Calculated properties

| formula | symmetry | case | theory | result |
|---|---|---|---|---|
| δ-WN | P-6m2 | - | DFT-r2SCAN | magnetic moment 0.00 μB/atom |
| La2FeTiPN3 | P4/nmm | j: 0.97, double counting: fixed, bands: pbesol, kelvin: 600 | PBEsol+DMFT at 600 K with J = 0.97 eV and a fixed double counting, paramagnetic | DMFT spectral gap in the paramagnetic state 0.0 eV; maximum persistent local magnetic moment along one axis in the paramagnetic state (DMFT) 0.92 μ_B; maximum instantaneous local moment along a single axis (DMFT) 2.08 μ_B |